{"formula": "YAuO3", "sg": "#11", "xc": "r2SCAN shifted to the HSE06 gap", "refractive index at 589 nm (at 16° from a)": 2.16, "refractive index at 589 nm (along b)": 2.52, "refractive index at 589 nm (at 17° from c)": 2.54}
{"formula": "Pd4Pt2Zn", "sg": "C2/m", "xc": "r²SCAN", "mean interband ε2 from 800 to 2500 nm": 77}
{"formula": "KSr2Ta3O10", "sg": "#123", "xc": "r2SCAN shifted to the HSE06 gap", "refractive index at 589 nm (across c)": 1.95, "refractive index at 589 nm (along c)": 2.01}
{"formula": "Ti2PdSn", "sg": "#123", "xc": "r²SCAN", "states at the Fermi level [per eV per atom]": 0.56}
{"formula": "KZnPuSe3", "sg": "#63", "xc": "r2SCAN+rVV10", "formation energy [eV/atom]": -1.5}
{"formula": "Pd8Cu2S", "sg": "#71", "xc": "r²SCAN", "volume [Å³/atom]": 15}
{"formula": "Ba2CuZn4Ga3", "sg": "#115", "xc": "r²SCAN", "resistivity times mean free path along worst axis [×10⁻¹⁶ Ω m²]": 33.5}
{"formula": "Sc2Rh12Si7", "sg": "#147", "xc": "r²SCAN", "interband ε2 (3 eV)": 11, "interband ε2 (5 eV)": 8.4}
{"formula": "La8RhIr5", "sg": "#82", "xc": "r²SCAN", "states at Fermi level with spin-orbit coupling [per eV per atom]": 0.58, "cohesive energy with spin-orbit coupling [eV/atom]": 5.58}
{"formula": "Cu2Mg3(PO4)3", "sg": "#15", "xc": "r2SCAN+U", "magnetic moment [μB/atom]": 0.0}
{"formula": "BaBiAtO6", "sg": "#149", "xc": "r²SCAN", "electron density of states mass [m_e]": 2.3, "effective density of conduction states at 300 K [per cm³]": 8.9e+19, "distance to the next conduction band [eV]": 1.34, "hole mass [m_e]": 7.0, "hole density of states mass [m_e]": 9.1, "effective density of valence states at 300 K [per cm³]": 6.8e+20}
{"formula": "KGdCuO3", "sg": "#12", "xc": "r²SCAN", "electron density of states mass [m_e]": 11, "effective density of conduction states at 300 K [per cm³]": 9.4e+20, "distance to the next conduction band of its spin [eV]": 0.00, "hole mass [m_e]": 0.93, "hole density of states mass [m_e]": 5.6, "effective density of valence states at 300 K [per cm³]": 3.3e+20}
{"formula": "Ba3Ga2Si4", "sg": "#12", "xc": "r²SCAN", "states at the Fermi level [per eV per atom]": 0.38}
{"formula": "K2SrSn4", "sg": "#15", "xc": "r²SCAN", "quadrupole coupling size (Sr) [MHz]": 7.41, "highest NQR line (Sr) [MHz]": 1.20}
{"formula": "Au3NbTe2Se2", "sg": "#35", "xc": "r2SCAN+rVV10", "bulk modulus [GPa]": 36}
{"formula": "Cs4H2ClF", "sg": "#74", "xc": "r2SCAN+rVV10 shifted to the HSE06 gap", "refractive index at long wavelengths": 1.63, "electronic permittivity": 2.65, "refractive index at 589 nm": 1.66, "birefringence at long wavelengths": 0.001, "birefringence at 589 nm": 0.001, "Abbe number": 27}
{"formula": "TaFe5Al4", "sg": "#123", "xc": "r²SCAN", "states at Fermi level with spin-orbit coupling [per eV per atom]": 0.35, "cohesive energy with spin-orbit coupling [eV/atom]": 4.68}
{"formula": "Zr5Ga2Bi2", "sg": "#64", "xc": "r²SCAN", "interband ε2 (0.5 eV)": 42, "interband ε2 (0.75 eV)": 29, "interband ε2 (1 eV)": 27, "interband ε2 (1.25 eV)": 25, "interband ε2 (1.5 eV)": 19, "interband ε2 (2 eV)": 16}
{"formula": "YCo2BC", "sg": "Cmcm", "xc": "r²SCAN", "nearest neighbours (Co–C) [Å]": 1.75, "nearest neighbours (Co–B) [Å]": 2.22, "nearest neighbours (Y–C) [Å]": 2.45}
{"formula": "Ag2TeSe2", "sg": "C2/m", "xc": "r2SCAN+rVV10", "reflectance (450 nm) [%]": 49, "reflectance (550 nm) [%]": 46, "reflectance (633 nm) [%]": 43, "reflectance (650 nm) [%]": 43}
{"formula": "Ta2WRh9", "sg": "P4/mmm", "xc": "r²SCAN", "shear modulus [GPa]": 170, "Young's modulus [GPa]": 427, "Poisson ratio": 0.26, "density [g/cm³]": 14.2, "hydrostatic bulk modulus [GPa]": 294, "universal anisotropy index": 0.28}
{"formula": "V5W4Fe", "sg": "#123", "xc": "r2SCAN + spin-orbit coupling", "magnetic anisotropy constant [MJ/m³]": -1.12, "magnetic anisotropy energy [meV per magnetic atom]": -0.33}
{"formula": "2H-AgNiO2", "sg": "#194", "xc": "HSE06", "theoretical band gap [eV]": 0.0}
{"formula": "ordered Sr0.5Ca0.5Au", "sg": "#38", "xc": "r²SCAN", "mean Bader charge (Sr) [e]": 1.36, "mean Bader charge (Ca) [e]": 1.40, "mean Bader charge (Au) [e]": -1.38}